Q: What does optB88-vdW on rev-vdW-DF2 geometries give for an ordered monolayer of the amine C12H27N (R-NH2 → RNH2*, R = dodecyl) on clean niobium (110) surface (remark: not checked against measurements; a small difference, which magnifies errors)?
A: The reaction energy per added molecule (on going from 3.72 to 4.34 per nm², negative if favourable) is -1.8 eV and the reaction energy per added molecule (on going from 4.34 to 5.21 per nm², negative if favourable) is -2.2 eV.

Task: estimate the rev-vdW-DF2 result for an ordered monolayer of the sulfonic acid C12H26O3S (R-SO3H → RSO3* + ½ H2, R = dodecyl) on bare RuAl(110) (remark: not checked against measurements; r2SCAN+rVV10's magnetism here may be an artefact; a small difference, which magnifies errors).
Answer: reaction energy per added molecule (on going from 3.19 to 3.99 per nm², negative if favourable) -2.4 eV

Q: What does r2SCAN+rVV10 on rev-vdW-DF2 geometries give for an ordered monolayer of the phosphonic acid C8H19O3P (R-PO(OH)2 → RPO3H* + ½ H2, R = octyl) on bare CoSi2(111), ending in a Si-Co-Si trilayer (remark: not checked against measurements; a small difference, which magnifies errors; at one density or more, a packing that reacted further is lower, so the layer may not last; at one density or more, a proton has passed between the heads, so the equation gives their average form; at one density or more, includes a rearrangement of the surface)?
A: The reaction energy per added molecule (on going from 3.28 to 4.10 per nm², negative if favourable) is -2.9 eV.

Task: estimate the BEEF-vdW on rev-vdW-DF2 geometries result for an ordered monolayer of the sulfonic acid C6H6O3S (R-SO3H → RSO3* + H*, R = phenyl, H* on a surface anion) on bare rutile GeO2(110) (remark: not checked against measurements; sensitive to the slab's thickness; a small difference, which magnifies errors; at one density or more, not every molecule is bonded to the surface; at one density or more, protons moved, so the layer isn't quite the equation's product).
Answer: reaction energy per added molecule (on going from 3.74 to 4.20 per nm², negative if favourable) 0.7 eV

Q: What does optB88-vdW on rev-vdW-DF2 geometries give for an ordered monolayer of the phosphonic acid C12H11O3P (R-PO(OH)2 → RPO3H* + ½ H2, R = biphenyl-4-yl) on clean silver (111) surface (remark: not checked against measurements; a small difference, which magnifies errors)?
A: The reaction energy per added molecule (on going from 3.47 to 3.97 per nm², negative if favourable) is -3.3 eV and the reaction energy per added molecule (on going from 3.97 to 4.63 per nm², negative if favourable) is -2.3 eV.

Task: estimate the optB88-vdW on rev-vdW-DF2 geometries result for an ordered monolayer of the aminosilane C16H37NSi (O-H* + R-SiMe2(NMe2) → O-SiMe2R* + HNMe2, R = dodecyl) on hydroxylated rutile SnO2(110), with 4.7 terminal OH and 4.7 bridging OH per nm² (remark: not checked against measurements; sensitive to the slab's thickness; a small difference, which magnifies errors).
Answer: reaction energy per added molecule (on going from 2.33 to 3.11 per nm², negative if favourable) -0.5 eV

Task: estimate the r2SCAN+rVV10 on rev-vdW-DF2 geometries result for an ordered monolayer of the thiol C6H6S (R-SH → RS* + H*, R = phenyl, H* on a surface anion) on clean α-Al2O3(1-102) surface (remark: not checked against measurements; a small difference, which magnifies errors).
Answer: reaction energy per added molecule (on going from 2.74 to 4.11 per nm², negative if favourable) -1.1 eV

Task: estimate the rev-vdW-DF2 result for an ordered monolayer of the phosphonic acid C12H27O3P (R-PO(OH)2 → RPO3H* + H*, R = dodecyl, H* on a surface anion) on bare tetragonal SrTiO3(001), TiO2-ended (remark: not checked against measurements; a small difference, which magnifies errors; at one density or more, a proton has passed between the heads, so the equation gives their average form).
Answer: reaction energy per added molecule (on going from 3.30 to 4.95 per nm², negative if favourable) -2.1 eV

Task: estimate the r2SCAN+rVV10 on rev-vdW-DF2 geometries result for an ordered monolayer of the carboxylic acid C7H6O2 (R-COOH → RCOO* + ½ H2, R = phenyl) on clean palladium (111) surface (remark: not checked against measurements; r2SCAN+rVV10's magnetism here may be an artefact; a small difference, which magnifies errors; at one density or more, without spin, though the layer may be magnetic).
Answer: reaction energy per added molecule (on going from 4.36 to 5.09 per nm², negative if favourable) -1.2 eV

Task: estimate the r2SCAN+rVV10 on rev-vdW-DF2 geometries result for an ordered monolayer of the thiol C11H24S (R-SH → RS* + H*, R = undecyl, H* on a surface anion) on bare AlN(10-10) (remark: not checked against measurements; a small difference, which magnifies errors).
Answer: reaction energy per added molecule (on going from 2.59 to 3.24 per nm², negative if favourable) -3.9 eV and reaction energy per added molecule (on going from 3.24 to 4.32 per nm², negative if favourable) -4.0 eV